First-principles data

We ran r²SCAN on HSE06 geometries on an O$_{\mathrm{i}}$ center in tetragonal rutile tin(IV) oxide (charge +1, spin 1/2, about C1 symmetry, nucleus: Sn with 6 O at 1.96 to 2.10 Å, 2.09 Å from the atom with the most spin) (remark: the isotropic part lacks core polarization) and found that its a$_{iso}$(¹¹⁹Sn) is 52.0 MHz and its ¹¹⁹Sn dipolar hyperfine coupling T (A∥ = a$_{iso}$ + 2T) is -2.38 MHz.